HfNbCN [I4₁md] / GGA-PBEsol (remark: without LO-TO splitting) / highest phonon wavenumber at q = 0 (without LO–TO splitting) 638 cm-1
cesium lanthanum oxide CsLaO₂ [P6₃/mmc] / MACE-MPA-0 (machine-learned potential) (remark: without LO-TO splitting) / highest phonon wavenumber at q = 0 (without LO–TO splitting) 410 cm-1
Sc2Te3 [C2/c], at 6 GPa / GGA-PBEsol (remark: without LO-TO splitting) / highest phonon wavenumber at q = 0 (without LO–TO splitting) 275 cm-1
potassium gold fluoride K₂AuF [R3̄m] / HSE (remark: without LO-TO splitting) / highest phonon wavenumber at q = 0 (without LO–TO splitting) 169 cm-1
K₂AcSbSe₄ [P2/m], on the lattice of K2AcSbTe4 / r²SCAN (remark: without LO-TO splitting) / highest phonon wavenumber at q = 0 (without LO–TO splitting) 139 cm-1
BeCu2GeTe4 [I-42m], on the lattice of BeCu2SiTe4 / GGA-PBEsol (remark: without LO-TO splitting) / highest phonon wavenumber at q = 0 (without LO–TO splitting) 489 cm-1
ZrTiTe4 [P2/m] / HSE06+D3(BJ) (remark: without LO-TO splitting) / highest phonon wavenumber at q = 0 (without LO–TO splitting) 285 cm-1
Cs5AuI4 [I4/mmm] / r2SCAN+D3(BJ)-ATM (remark: without LO-TO splitting) / highest phonon wavenumber at q = 0 (without LO–TO splitting) 78 cm-1
actinium gallium fluoride AcGaF₆ [R3̄m] / GGA-PBEsol (remark: without LO-TO splitting) / highest phonon wavenumber at q = 0 (without LO–TO splitting) 570 cm-1
barium strontium antimonide Ba₂SrSb₂ [P3̄m1] / vdW-DF-cx (remark: without LO-TO splitting) / highest phonon wavenumber at q = 0 (without LO–TO splitting) 125 cm-1
hafnium tantalum tungsten silicide Hf₄TaW₃Si₄ [I4̄2m], -0.75% biaxial strain in the (001) plane / GGA-PBEsol (remark: without LO-TO splitting) / highest phonon wavenumber at q = 0 (without LO–TO splitting) 379 cm-1
Hf2S [P63/mmc], +2.4% uniaxial strain along [11-20] / GGA-PBEsol (remark: without LO-TO splitting) / highest phonon wavenumber at q = 0 (without LO–TO splitting) 323 cm-1
A15 V₃Ir [Pm3̄n], +3.6% biaxial strain in the (111) plane, other dimensions held / r²SCAN (remark: without LO-TO splitting) / highest phonon wavenumber at q = 0 (without LO–TO splitting) 304 cm-1
Ga4BAs5 [I-4m2] / GGA-PBEsol (remark: without LO-TO splitting) / highest phonon wavenumber at q = 0 (without LO–TO splitting) 566 cm-1
Fe3Cu [I4/mmm] / HSE (remark: without LO-TO splitting) / highest phonon wavenumber at q = 0 (without LO–TO splitting) 289 cm-1
Cd4HgSe5 [R3m], at 8 GPa / Stillinger-Weber (force field) (remark: without LO-TO splitting) / highest phonon wavenumber at q = 0 (without LO–TO splitting) 287 cm-1